{"formula": "cubic BN", "sg": "#216", "case": "Cr-for-B substitution (Cr_B), charge -1, spin 2, about Cs symmetry, nucleus: B with 4 N at 1.51 to 1.58 Å, 2.61 Å from the atom with the most spin, mean of 2 alike", "xc": "HSE06", "nuclear quadrupole coupling constant of ¹¹B [MHz]": -0.48, "η_Q": 0.47, "Voronoi spin population of the atom [electrons]": 0.023, "s contribution to the site's PAW-sphere spin magnetisation [electrons]": 0.003, "PAW-sphere p spin population of the atom [electrons]": 0.007}